Calculated properties

[r2SCAN] Gd3AlO in Pm-3m, (221) surface: surface energy = 1.22 J/m²
[r2SCAN] LaNiGa in Pnma, (010) surface, no spin: work function = 3.22 eV